DFT results

formula & case & theory & remark & shift of the onset of the O K-edge absorption (relative to the same atom without the defect) [eV] & shift of the centroid of the O K-edge absorption (relative to the same atom without the defect) [eV] \\
\hline
a-InGaZnO$_4$ obtained at a quenching rate of 3 K ps⁻¹ & O atom (neighbours Ga at 1.82 Å (which has 4 O), Ga at 1.89 Å (4 O), In at 2.24 Å (6 O); 1.53 Å from the defect) at an O vacancy (charge +2; the missing O was bonded to 2 Ga and 1 Zn; nearest metals Ga at 1.9 Å, Ga at 2.0 Å, Zn at 2.7 Å, Zn at 2.8 Å and Zn at 3.2 Å) & r2SCAN with a full core hole & such values missed their lab check; a learned potential made the glass & 1.14 & 0.22 \\